Computed values

1. HgPtCl6 in C2/m, No. 12: SCAN+rVV10 effective mass of electrons 1.33 mₑ
2. Ba2InGa3O8 in R-3m, No. 166: r2SCAN effective mass of electrons 0.30 mₑ